Computed values

| crystal | space group | method | magnetic moment [μB/atom] |
|---|---|---|---|
| Na5MnSbO6 | P-31c | DFT-r2SCAN | 0.38 |